Calculated properties

Mn3PtCo2Sb3 (space group P3m1); GGA-PBEsol; density of states within about 0.2 eV of the Fermi level 0.436 states/eV per atom; spin polarisation near the Fermi level 81.95 %; largest spin moment on one atom 3.441 μB
Ba₂TaSnO₆ (space group No. 123), +1.2% biaxial strain in the (100) plane; PET-OMat-S (machine-learned potential); volume 15 Å³/atom
PtCo₃Ge₄ (space group No. 6); RPBE (remark: doubtful); density of states within about 0.2 eV of the Fermi level 0.454 states/eV per atom
B33 ZrNi (space group No. 63), at 15 GPa; GGA-PBEsol; density of states within about 0.2 eV of the Fermi level 0.703 states/eV per atom; mean Fermi velocity 3.103 10⁵ m/s; melting point 1579 K; vs measured: ZrNi (B33 (CrB type), Cmcm) at ambient pressure: melting point = 1533 K
Al₂Cu (space group No. 164); GGA-PBEsol; lowest optical phonon at the zone centre (negative if imaginary) 161.5 cm⁻¹
VSi4C4Sn (space group P3m1); GGA-PBEsol; density of states within about 0.2 eV of the Fermi level 0.345 states/eV per atom; spin polarisation near the Fermi level 1.11 %; largest spin moment on one atom 1.616 μB
ZrPtS₄ (space group No. 12); r²SCAN+SOC (remark: doubtful: it includes the strain energy of another functional's geometry); energy relative to the P2/m order -26.30 meV/atom
AgCu₂Sb (space group No. 216); r²SCAN; volume 17 Å³/atom